DFT results

1. cubic Tl3NbTe4 [I-43m]: r2SCAN electronic permittivity 9.78
2. defect chalcopyrite zinc thiogallate [I-4]: r2SCAN electronic permittivity 5.51, lowest optical vibration at Γ 110 cm⁻¹, highest vibration at Γ, with the longitudinal shift 395 cm⁻¹, mean frequency of the polar vibrations 215 cm⁻¹
3. tetragonal BiPaO4 [I41/amd]: r2SCAN electronic permittivity 6.40, lowest optical vibration at Γ 74 cm⁻¹, highest vibration at Γ, with the longitudinal shift 633 cm⁻¹, mean frequency of the polar vibrations 156 cm⁻¹
4. CaNH [Pnma]: r2SCAN electronic permittivity 4.34, lowest optical vibration at Γ 138 cm⁻¹, highest vibration at Γ, with the longitudinal shift 3358 cm⁻¹, mean frequency of the polar vibrations 194 cm⁻¹
5. orthorhombic HgAlS2 [Pbam]: r2SCAN electronic permittivity 6.15
6. monoclinic RaPbF4 [Cm]: HSE06 electronic permittivity 2.56, lowest optical vibration 24 cm⁻¹, top vibration frequency 336 cm⁻¹
7. tetragonal NaAgBr2 [P4/mmm]: r2SCAN electronic permittivity 3.95, lowest optical vibration 40 cm⁻¹, highest vibration at Γ, with the longitudinal shift 193 cm⁻¹, frequency of Ag in step with its own copies 57 cm⁻¹
8. monoclinic Na(NH3)I [P21/m]: r2SCAN electronic permittivity 2.76
9. rhombohedral lanthanum scandate (LaScO3) [R3c]: r2SCAN electronic permittivity 4.65, lowest optical vibration at Γ 51 cm⁻¹, highest vibration at Γ, with the longitudinal shift 693 cm⁻¹, mean frequency of the polar vibrations 83 cm⁻¹
10. monoclinic HZO (HfZrO4) [P21]: r2SCAN electronic permittivity 4.87, lowest optical vibration at Γ 123 cm⁻¹, highest vibration at Γ, with the longitudinal shift 790 cm⁻¹, mean frequency of the polar vibrations 230 cm⁻¹, ions' part of the static permittivity 18.8
11. rhombohedral lithium hexafluoroarsenate (LiAsF6) [R-3]: r2SCAN electronic permittivity 2.04
12. CoAlV2O8 [P2]: r2SCAN electronic permittivity 10.01, lowest optical vibration at Γ 61 cm⁻¹, highest vibration at Γ, with the longitudinal shift 810 cm⁻¹, lowest polar vibration 61 cm⁻¹, static birefringence 7.94
13. triclinic Li2TaSbO6 [P-1]: r2SCAN electronic permittivity 3.53, lowest optical vibration at Γ 39 cm⁻¹, highest vibration at Γ, with the longitudinal shift 778 cm⁻¹, lowest polar vibration 224 cm⁻¹, static birefringence 1.87
14. monoclinic KBiO2 [C2/c]: r2SCAN electronic permittivity 3.95, lowest optical vibration 66 cm⁻¹, highest vibration at Γ, with the longitudinal shift 590 cm⁻¹, frequency of K in step with its own copies 140 cm⁻¹
15. triclinic Ti(SCN)2Cl2 [P-1]: r2SCAN electronic permittivity 5.32
16. monoclinic LiBi2SbO6 [P21/c]: r2SCAN electronic permittivity 5.38, lowest optical vibration -19 cm⁻¹, highest vibration at Γ, with the longitudinal shift 657 cm⁻¹